Simulation summary

| Crystal | Space group | Theory | Result |
|---|---|---|---|
| Y6CuAu5 | Cmmm, no. 65 | r2SCAN | 4d-projected electron count per Y site in the occupied bands 2.1; centre of gravity of the occupied Y 4d states with respect to the Fermi energy -2.50 eV; 3d-projected electron count per Cu site in the occupied bands 9.7; centre of gravity of the occupied Cu 3d states with respect to the Fermi energy -2.94 eV; 5d-projected electron count per Au site in the occupied bands 9.6; centre of gravity of the occupied Au 5d states with respect to the Fermi energy -5.09 eV |
| TiGeTe3 | Pnma, no. 62 | r2SCAN+rVV10 | N_3d(E_F) of Ti in states/(eV·Ti atom) 0.23; N_4s(E_F) of Ge in states/(eV·Ge atom) 0.011; N_4p(E_F) of Ge in states/(eV·Ge atom) 0.016; N_5s(E_F) of Te in states/(eV·Te atom) 0.001; N_5p(E_F) of Te in states/(eV·Te atom) 0.043 |
| Cs2BeTe2 | Ibam, no. 72 | r2SCAN+rVV10 | conduction-band effective mass 0.70 m_0 |
| Pd2Ge | Pnma, no. 62 | r2SCAN | imaginary part of the interband dielectric function at 0.5 eV 31; imaginary part of the interband dielectric function at 0.75 eV 25; imaginary part of the interband dielectric function at 1 eV 25; imaginary part of the interband dielectric function at 1.25 eV 26; imaginary part of the interband dielectric function at 1.5 eV 27; imaginary part of the interband dielectric function at 2 eV 22 |